First-principles data

| Formula | Space group | Case | Functional | Remark | Result |
|---|---|---|---|---|---|
| SrZn2AlSi | I4mm, tetragonal | neutral Al vacancy, 25-atom cell | DFT (PBEsol) | - | DOS near E_F (about ±0.4 eV) 0.327 states/eV per atom |
| Sr4MgZn3 | Pmm2, orthorhombic | - | DFT (PBEsol) | - | DOS near E_F (about ±0.4 eV) 0.915 states/eV per atom |
| NbCo4Al | F-43m, cubic | Zn-for-Al substitution, 1 in 4 | DFT (PBEsol) | - | DOS near E_F (about ±0.4 eV) 1.230 states/eV per atom; spin polarization around the Fermi energy -0.86 %; net spin magnetization integrated over the cell 0.233 Bohr magnetons; largest local magnetic moment (spin contribution) 0.017 Bohr magnetons |
| MnRh4NiGa2 | P4/mmm | Co substituting for Ni, 1 in 4 | DFT (PBEsol) | - | DOS near E_F (about ±0.4 eV) 0.824 states/eV per atom; spin polarization around the Fermi energy -4.81 %; net spin magnetization integrated over the cell 25.26 Bohr magnetons; largest local magnetic moment (spin contribution) 3.494 Bohr magnetons |
| TaPt3Se6Te2 | P3m1, trigonal | vanadium-for-Pt substitution (site 1 of 3), 1 in 9 | rVV10 | - | DOS near E_F (about ±0.4 eV) 0.499 states/eV per atom; spin polarization around the Fermi energy 17.45 %; largest local magnetic moment (spin contribution) 1.621 Bohr magnetons |
| ScHf3Te8 | C2/m, monoclinic | neutral Sc antisite on the Hf site (site 1 of 2), 24-atom cell | HSE06+D3(BJ) | doubtful: a label or description may not fit the structure that was computed | DOS near E_F (about ±0.4 eV) 0.280 states/eV per atom |
| MgNbPd6 | P4/mmm, tetragonal | neutral Pd vacancy (next to 4 Mg and 8 Pd), 32-atom cell | r2SCAN meta-GGA | - | DOS near E_F (about ±0.4 eV) 0.427 states/eV per atom |
| Ti11PbAu4 | Immm | close pair | r2SCAN meta-GGA | - | DOS near E_F (about ±0.4 eV) 0.989 states/eV per atom |
| TiV8Mo3 | P3m1, trigonal | - | HISS | - | DOS near E_F (about ±0.4 eV) 0.393 states/eV per atom |
| CuAl6 | R-3, rhombohedral | - | HSE06 hybrid DFT | - | DOS near E_F (about ±0.4 eV) 0.328 states/eV per atom |
| SrCuBi | P4/nmm, tetragonal | Ba-for-Sr substitution, 25% Ba | HSE06 hybrid DFT | - | DOS near E_F (about ±0.4 eV) 0.051 states/eV per atom |
| δ′-dititanium nitride | - | S-for-N substitution, 1 in 10 | r2SCAN meta-GGA | - | DOS near E_F (about ±0.4 eV) 0.486 states/eV per atom |
| BaPd8P2 | C2/m, monoclinic | - | rev-vdW-DF2 | - | DOS near E_F (about ±0.4 eV) 0.446 states/eV per atom |
| TiPt8 | I4/mmm, tetragonal | - | DFT (PBEsol) | - | DOS near E_F (about ±0.4 eV) 0.825 states/eV per atom |
| Ni3Zn2B | C2/m, monoclinic | P-for-B substitution, 1 in 6 | r2SCAN+SOC | - | DOS near E_F (about ±0.4 eV) 0.402 states/eV per atom |
| HfZr3P4 | P3m1, trigonal | neutral P vacancy (site 4 of 4), 32-atom cell | r2SCAN meta-GGA | - | DOS near E_F (about ±0.4 eV) 0.390 states/eV per atom |
| La2AgBi | P4/mmm, tetragonal | neutral La vacancy, 32-atom cell | r2SCAN+SOC | - | DOS near E_F (about ±0.4 eV) 0.809 states/eV per atom |
| Ag5Al4 | I4/mmm, tetragonal | - | BEEF-vdW | - | DOS near E_F (about ±0.4 eV) 0.266 states/eV per atom |
| ZrTiSe4 | P2/m | Hf substituting for Zr, 1 in 4 | vdW-DF2 | - | DOS near E_F (about ±0.4 eV) 0.315 states/eV per atom |
| MoAl4 | Cm | Bi substituting for Al (site 4 of 7), 1 in 24 | r2SCAN meta-GGA | - | DOS near E_F (about ±0.4 eV) 0.185 states/eV per atom |
| Y5InAl2 | Fmmm | neutral Y-on-In antisite, 32-atom cell | HSE12s | - | DOS near E_F (about ±0.4 eV) 0.904 states/eV per atom |
| Ti2Mo3 | R-3m | V substituting for Mo (8-fold site), 1 in 21 | DFT (PBEsol) | - | DOS near E_F (about ±0.4 eV) 1.040 states/eV per atom; spin polarization around the Fermi energy -1.16 %; largest local magnetic moment (spin contribution) 0.521 Bohr magnetons |
| Ti3C2As | P63/mmc | - | r2SCAN meta-GGA | - | DOS near E_F (about ±0.4 eV) 0.418 states/eV per atom |
| Ir3Rh | P6_3/mmc, hexagonal | - | WC | - | DOS near E_F (about ±0.4 eV) 1.172 states/eV per atom |